{"formula": "tetragonal InAg5Sr", "sg": "I-4m2", "xc": "DFT (r2SCAN)", "nearest neighbours (Ag–In) [Å]": 2.78, "nearest neighbours (Ag–Ag) [Å]": 2.79, "nearest neighbours (Sr–Ag) [Å]": 3.17}